Simulation summary

At the PBE0-D3(BJ)//ωB97X-D3(BJ) level, dissociative electron ionisation of an isolated CoF(CO) molecule giving neutral Co(CO), F⁺ and 2 outgoing electrons (remark: not checked against measurements) shows a thermochemical onset at 0 K of 22.92 eV. According to r2SCAN+rVV10, calcium-doped HfO2 in the polar Pca2_1 phase, Ca on 3.12% of cation sites with compensating V_O on 1.56% of O sites ((001) layer biaxially strained by +1%, one Hf31CaO63 quasirandom cell, no configurational averaging) has a unit-cell volume per cation site of 33.74 Å3, an average anion off-centring along the polar direction, relative to the fluorite sites of 0.268 Å and a mean in-plane stress (tensile positive) of 4.5 GPa. According to LAK on r2SCAN geometries, an O atom (bonded to 3 In; 3.99 Å from the defect) at an O vacancy (charge 0; the missing O was bonded to 2 In, 1 Ga and 1 Zn; nearest metals Ga at 1.5 Å, In at 1.9 Å, Zn at 2.0 Å, In at 2.6 Å and Ga at 3.0 Å) in amorphous multicomponent oxide with In, Ga and Zn cations in a mole ratio of 3:1:2 (remark: such values missed their lab check; a learned potential made the glass) has a NQCC C_Q for ¹⁷O of 4.38 MHz. At the r2SCAN+rVV10 level, the perovskite modification of BaSnO3 ((110) film at 0% biaxial strain, space group Pm-3m) (remark: not checked against measurements) shows a Sn effective coordination number of 6, a maximum Sn displacement from the ideal position of 0.00 Å and a maximum O displacement from the ideal position of 0.00 Å.